Calculated properties

Hf4Ru5In in No. 123, (0 0 1)-oriented surface by r²SCAN → adsorption energy of H2O by r2SCAN -0.27 eV, adsorption energy of NH3 by r2SCAN -0.33 eV, adsorption energy of H2O less that of NH3 by r2SCAN 0.061 eV
In8SnSi7O28 in Cm, (11-2) surface by r²SCAN → surface energy 1.23 J/m²
CdAs2O6 in No. 162, (10-12)-oriented surface by r²SCAN → surface energy 0.91 J/m²
orthorhombic Cr2B, (0 1 3)-oriented surface by r²SCAN → surface energy 3.14 J/m²
alpha-CoV2O6 in No. 12, (2 0 1)-oriented surface by r²SCAN+U → adsorption energy of H2O on a metal or metalloid ion -1.24 eV, adsorption energy of NH3 on a metal or metalloid ion -1.24 eV, adsorption energy of H2O on a metal or metalloid ion less that of NH3 0.00 eV
Ir3Si2 in No. 164, F(i) by r²SCAN → binding energy of one added F atom -0.93 eV, volume that one added F atom takes up 5.8 Å³, change of the cell's net moment with one F atom added 0.00 μB
GaGeTe in R-3m by r²SCAN+D4 → density 5.37 g/cm³, energy above competing phases -3 meV/atom [measured: density = 5.3 g/cm³ (rhombohedral, directly measured, below X-ray density)]
TaNbN in P4/nmm by r²SCAN → density 12.04 g/cm³, energy above competing phases 178 meV/atom, cohesive energy 7.26 eV/atom, states at Fermi level 0.45 per eV per atom
PaSc3 in No. 187 by GGA-PBEsol → density 6.53 g/cm³, energy above competing phases 26 meV/atom, states at Fermi level 1.74 per eV per atom
V5C2 in No. 15, (3 1 0)-oriented surface by r²SCAN → work function 4.02 eV
BaPt2Al in No. 59 by r²SCAN → volume 23.8 Å³ per atom
CoRu in No. 51, (0 0 1)-oriented surface by r²SCAN → surface energy 2.59 J/m²
Fe4Pt in I4/m by r²SCAN → volume 12.6 Å³ per atom
BiScTe3 in No. 160 by r²SCAN → density-of-states mass of the electrons 2.34 mₑ, density-of-states mass of the holes 0.28 mₑ, mean hole mass in r2SCAN 0.29 mₑ, electrons' least distance to the next band, among the states near their edge 0.53 eV, electron mass in the lightest direction 0.79 mₑ, electron mass in the heaviest direction 0.99 mₑ
ordered In0.5Al0.5N in No. 33, (1 2 0)-oriented surface by r²SCAN+rVV10 → surface energy 2.08 J/m²
TbBiSe3 in No. 62 by HSE (remark: 4f levels left out) → calculated band gap 1.91 eV
Ta8Sn in No. 139, (1 1 0)-oriented surface by r²SCAN → surface energy 2.09 J/m²
Sc2TiO5 in No. 63, ion: H, by: interstitial, directions: 1 by a search for hops corrected in HSE06 (with a learned potential, which alone relaxed some or all structures) → migration barrier for interstitial H along the easiest path, by HSE06 0.595 eV
ordered MgGeAs0.5P1.5 in No. 5 by the study of doping limits (r²SCAN, against HSE06's band edges) → n-type doping limit below the conduction-band bottom 0.25 eV, p-type doping limit above the valence-band top 0.32 eV
LaAuO2 in No. 194 by HSE → calculated band gap 3.75 eV
Zr2FeCo3 in No. 166 by r²SCAN → elongation of the equilibrium shape 1.002, flatness of the equilibrium shape 1, mean surface energy of the equilibrium shape 2.32 J/m², formation energy of a 5 nm particle 0.036 eV per atom, sphericity of the equilibrium shape 0.98
HfZr2N4 in No. 63 by r²SCAN → energy of the cheapest swap of two unlike atoms -0.26 eV
AlN, vanadium dopant on an Al site by the study of a defect (r²SCAN, along one configuration coordinate) → width of the defect's emission band at half its height, at 300 K 0.64 eV, defect's Huang-Rhys factor 8.2
UAuSb2 in No. 129 by r²SCAN+rVV10 → volume 24.2 Å³ per atom
Cs2ZnZrSe4 in Fddd by HSE → calculated least direct gap 3.45 eV, calculated band gap with spin-orbit coupling 3.44 eV
Ti6Sn2N in No. 164, (10-10)-oriented surface by r²SCAN → work function 4.13 eV
MgNb2O6 in No. 136, (1 0 1)-oriented surface by r²SCAN → surface energy 1.21 J/m²
beta-LaSc3(BO3)4, v(O)^0 by r²SCAN → change of the net moment by a vacancy 0.00 μB
Y3AsTe2 in No. 12, face: (0 0 1) by a learned potential, on slabs that it relaxed and DFT didn't → mean surface energy of the equilibrium shape, from slabs that a learned potential relaxed and DFT didn't 0.70 J/m², share of the equilibrium shape on its main form of face, from slabs that a learned potential relaxed and DFT didn't 66 %, flatness of the equilibrium shape, from slabs that a learned potential relaxed and DFT didn't 1, elongation of the equilibrium shape, from slabs that a learned potential relaxed and DFT didn't 1.02, sphericity of the equilibrium shape, from slabs that a learned potential relaxed and DFT didn't 0.81, share of the equilibrium shape on {001}, from slabs that a learned potential relaxed and DFT didn't 1 %
CdTiTeO6 in No. 149 by r²SCAN (remark: no self-trapped carrier was found) → electron self-trapping energy 0.00 eV, self-trapping energy of an electron on a metal or metalloid 0.00 eV
Y2AlGe in No. 38, (0 0 1)-oriented surface by RPBE (remark: on the first side of (001), next to Al and Y) → barrier to splitting adsorbed CO2 in RPBE 0.68 eV, energy of CO2's fragments side by side in RPBE -2.21 eV, transition-state energy for splitting CO2 in RPBE -1.07 eV
BiCu2O4 in I41/a, (211) surface by r²SCAN → ionization potential 5.44 eV